BiTi4S8 in C2 / r2SCAN meta-GGA / elastic constant (C11) 130 GPa / elastic constant (C12) 26.5 GPa / elastic constant (C13) 28.1 GPa / elastic constant (C22) 121 GPa / elastic constant (C23) 30.0 GPa / elastic constant (C33) 70.3 GPa
NiPt2Ru in Pmmm / r2SCAN meta-GGA / states at Fermi level with spin-orbit coupling 1.12 per eV per atom / cohesive energy with spin-orbit coupling 5.25 eV/atom
Ba2Mg4SbSn3 in P-4m2 / r2SCAN meta-GGA / absorption of a small sphere in water (400 to 700 nm) 11 μm²/μm³ / absorption of a small sphere in water (700 to 1350 nm) 8.2 μm²/μm³
Br8Ce2LiTl in P2/m / HSE06 hybrid DFT / computed band gap 3.82 eV
CaCuZn3 in Cmcm / r2SCAN meta-GGA / colour CIELAB (L*) 93 / colour CIELAB (a*) -2 / colour CIELAB (b*) 3 / colour CIELAB (C*) 4
C6H10O3 in P32 / r2SCAN+rVV10 / electrons per atom (filled shells, C 2p) 2.7 / band centre from the valence band top (filled shells, C 2p) -4.30 eV / electrons per atom (filled shells, H 1s) 0.7 / band centre from the valence band top (filled shells, H 1s) -4.90 eV / electrons per atom (filled shells, O 2p) 4.6 / band centre from the valence band top (filled shells, O 2p) -3.54 eV
La2Ni3RuSn4 in P-4m2 / r2SCAN meta-GGA / width of hyperbolic range 0.00 eV / mean interband ε2 from 800 to 2500 nm 33
C12H6CdF2N2O4 in C2/c / r2SCAN+rVV10 / electron mass (at 10° from the normal to the bc plane) 1.8 m_e / electron mass (at 10° from c) 3.0 m_e / electron mass (along b) 6.5 m_e
Cu3Ni2Ti2 in C2/m / r2SCAN meta-GGA / permittivity at 633 nm (ε1) 14 / permittivity at 633 nm (ε2) 24
Rb2Zn(H2P2O7)2·2H2O in P-1 / r2SCAN meta-GGA / hole mass (at 2° from c) 7.5 m_e / hole mass (at 10° from the normal to the ac plane) 12 m_e
UNi2P2 in I4/mmm / r2SCAN meta-GGA / magnetic moment 0.00 μB/atom
Dy2S3 in Pnma / r2SCAN meta-GGA / elastic constant (C11) 162 GPa / elastic constant (C12) 51.3 GPa / elastic constant (C13) 67.3 GPa / elastic constant (C22) 169 GPa / elastic constant (C23) 53.1 GPa / elastic constant (C33) 113 GPa
FrCaH3 in Pm-3m / r2SCAN meta-GGA / field gradient Vzz (Fr) 0.00 ×10²¹ V/m² / field gradient Vzz (Ca) 0.00 ×10²¹ V/m² / field gradient Vzz (H) 0.34 ×10²¹ V/m² / field gradient's asymmetry (H) 0.00 / quadrupole coupling size (H) 0.024 MHz / highest NQR line (H) 0.018 MHz
CaCl6InNp in P-31c / r2SCAN+U / quadrupole coupling size (In) 2.97 MHz / highest NQR line (In) 0.495 MHz / field gradient Vzz (Cl) -3.41 ×10²¹ V/m² / field gradient's asymmetry (Cl) 0.48 / quadrupole coupling size (Cl) 6.73 MHz / highest NQR line (Cl) 3.49 MHz
KBiCl4 in C2/c / r2SCAN+rVV10 / electron density of states mass 12 m_e / effective density of conduction states at 300 K 1.1e+21 per cm³ / distance to the next conduction band 0.00 eV / hole mass 3.8 m_e / hole density of states mass 5.8 m_e / effective density of valence states at 300 K 3.5e+20 per cm³
KAg2TaSe4 in Ama2 / r2SCAN+rVV10 / mean Bader basin volume (K) 25.4 Å³ / mean Bader basin volume (Ag) 22.8 Å³ / mean Bader basin volume (Ta) 15.2 Å³ / mean Bader basin volume (Se) 36.7 Å³